Calculated properties

DFT (r2SCAN) gives the (112) surface of UAl2Ge in P4/mmm a workfunction of 3.5 eV.
DFT (r2SCAN) predicts that monoclinic AuP₂ in P2₁/c has a net magnetization of 0.0 μ_B/atom.
r2SCAN+rVV10 predicts that triclinic Li₂ZnGeTeS₃ in P1 has an equilibrium crystal shape (ECS) flatness of 1.111 and an elongation ratio of the Wulff shape of 1.07.
DFT (r2SCAN) gives monoclinic Zn₂₄Ga₂₄AsO₂₄N₂₃ in Cm a mass per unit volume of 5.87 g/cm3, a formation energy with respect to competing phases of 97 meV per atom and a cohesive energy per atom of 4.02 eV atom⁻¹.
DFT (r2SCAN) predicts that trigonal Sc₂Hf₃N₄ in P3̄m1 (face: (0 0 1), rich: N) has a surface energy of the most stable (001) termination in the N-rich limit of 2.28 J/m^2 and an electron work function of the energetically most favourable (001) termination at the nitrogen-rich extreme of 4.34 eV.
r2SCAN+rVV10 predicts that monoclinic LuWO₄ in P2/c has a G-modulus of 72 GPa and an E-modulus of 190 GPa.
band alignment in G0W0 (on r2SCAN's bands) predicts that the (0001) facet of trigonal AlSiTe₃ in P3̄1m has an ionisation potential of the most stable crystal face from one-shot GW of 6.21 eV and an E_vac − E_CBM (G_0W_0) of 4.37 eV.
r2SCAN+rVV10 predicts that triclinic Ga₂SeS₅ in P1 has a heat of formation of -0.3 eV atom⁻¹.
r2SCAN+U predicts that calcite-type VBO3 in R-3c has a ΔG(*OH) of 0.32 eV, an oxygen evolution overpotential η of 1.57 V and a reaction Gibbs energy ΔG of the OH-to-O step of 0.61 eV.
DFT (r2SCAN) predicts that the (101̄1) facet of rhombohedral NaSr₃RuO₆ in R3̄c (remark: may be polar) has a specific surface energy of 1.2 J/m^2.
r2SCAN+U predicts that trigonal MgAs₂O₆ in P3̄1m (no spin) has a computed band gap of 4.0 eV.
RPBE predicts that the (121) facet of tetragonal CoIr₄ in I4/m has a RPBE ΔE_ads(*O) of 0.59 eV, a RPBE adsorption energy of CO of -1.85 eV and an energy of adsorption of O minus that of CO using the Hammer–Hansen–Nørskov revised PBE (RPBE) functional of 2.44 eV.
G0W0 with the Bethe-Salpeter equation (from r2SCAN) predicts that trigonal Sc₄In₂O₉ in P3̄c1 has a computed optical energy gap from BSE on top of G0W0 of 5.54 eV, a lowest direct exciton energy (G0W0+BSE) of 5.54 eV and a computed binding energy of the exciton associated with the optical gap of 0.31 eV.
hybrid DFT (HSE06) predicts that chalcopyrite zinc germanium arsenide has a computed min. direct gap of 0.98 eV, a computed electronic band gap Eg with SOC included of 0.90 eV, a mass per unit volume of 5.25 g/cm3 and a formation energy with respect to competing phases of -55 meV per atom. Experimentally, it has a band gap of 1.15 eV (chalcopyrite, at Γ), a band gap of 1.15 eV and a density of 5.32 g/cm³ (chalcopyrite).
DFT (r2SCAN) gives rhombohedral Ca₂PCl in R3̄m a mass per unit volume of 2.40 g/cm3 and a cohesive energy per atom of 4.15 eV atom⁻¹.
DFT (r2SCAN) predicts that cubic HfRh₃B in Pm3̄m has a heat of formation of -0.8 eV atom⁻¹.
band alignment in DD-RSH-CAM (as a correction to r2SCAN) gives the (010) facet of orthorhombic Zn₂GaO₂N in Cmc2₁ (against: GaN) a CBO with respect to GaN (DD-RSH-CAM) of -0.79 eV, a DD-RSH-CAM valence band offset (hole barrier from GaN) of 0.31 eV and a limiting band offset for confining carriers in GaN (DD-RSH-CAM) of -0.79 eV.
r2SCAN+rVV10 gives cubic Al₄Sb₃As in P4̄3m a mass per unit volume of 4.14 g/cm3, a formation energy with respect to competing phases of 25 meV per atom and a cohesive energy per atom of 3.61 eV atom⁻¹.
DFT (r2SCAN) predicts that orthorhombic Zr₄C₃O in Cmmm has a heat of formation of -1.5 eV atom⁻¹.
r2SCAN+rVV10 predicts that the (101) surface of InGaBi2 in P4/nmm has a workfunction of 4.2 eV.
r2SCAN+rVV10 predicts that triclinic UH₃CPO₅ in P1̄ has a mass per unit volume of 4.13 g/cm3, a formation energy with respect to competing phases of 110 meV per atom and a cohesive energy per atom of 5.42 eV atom⁻¹.
DFT (r2SCAN) gives triclinic TiNbSbO₆ in P1̄ a bulk modulus K of 114 GPa.
DFT (r2SCAN) predicts that the (11-22) surface of BaGeTeO6 in P312 has a specific surface energy of 0.9 J/m^2.
DFT (r2SCAN) predicts that orthorhombic HfRhGe in Pnma has a mass per unit volume of 11.99 g/cm3, a formation energy with respect to competing phases of -82 meV per atom, a cohesive energy per atom of 6.16 eV atom⁻¹ and a DOS at EF of 0.64 per eV per atom.
evGW0 from r2SCAN predicts that monoclinic In₂AlAsSe₃ in Cm has a smallest direct gap from eigenvalue self-consistent GW0 of 1.82 eV.
DFT (r2SCAN) predicts that the (011̄5) facet of rhombohedral Zr₂ZnAl₃ in R3̄m has a workfunction of 4.0 eV.
DFT (r2SCAN) gives cubic cobalt monogermanide in Pm3̄m a heat of formation of 0.1 eV atom⁻¹.
r2SCAN+U gives Ca3Ni2O7 in Cmc21 (remark: the magnetic order is undecided) a net magnetization of 0.0 μ_B/atom.
DD-r2SCANH with spin-orbit coupling predicts that AgCd2AlTe4 in I-42m has a computed band gap of 1.9 eV.
r2SCAN+U predicts that triclinic Li₇Ta₅O₁₆ in P1 (no spin) has an atomic volume of 11 Å3/atom.
DFT (r2SCAN) gives the (100) facet of monoclinic CaPt₃Si₂ in C2/m a workfunction of 3.8 eV.
r2SCAN+rVV10, without spin-orbit coupling, averaged at 300 K, over all directions predicts that tetragonal zircon bismuth vanadate has an average hole effective mass of 0.84 m_e.